DFT results

crystal, symmetry, case, method, remark, surface energy γ [J/m2]
BaSrHfSnO6, F-43m, (100) surface, r2SCAN, -, 1.24
Ru₅Si₃(110), "Pbam, No. 55", -, PBEsol, -, 2.55
C40 NbSi₂(10-11), "P6₂22, No. 180", -, LDA, -, 2.24
Li₈In₃(01-12), "R-3m, No. 166", -, r2SCAN, -, 0.63
Sc5Zr5Ga6, Amm2, (100) surface, r2SCAN, -, 1.57
Mg₂BN₂Cl(001), "C2/c, No. 15", -, r2SCAN, -, 0.63
MgHfO3, R3c, (11-20) surface, r2SCAN+rVV10, -, 2.01
Sr₃Pb₂MgO₈(211), "Pm, No. 6", -, r2SCAN, may be polar, 0.88
Ho3AlN, Pm-3m, (100) surface, r2SCAN, -, 1.25
YAlGeO₅(201), "Pbam, No. 55", -, r2SCAN, -, 1.45
K₂MgTe₂(100), "Ibam, No. 72", -, r2SCAN+rVV10, -, 0.34
Zn₁₇VW₁₈N₃₆(0001), "P-3m1, No. 164", -, r2SCAN, perhaps lowered by a distortion, 1.79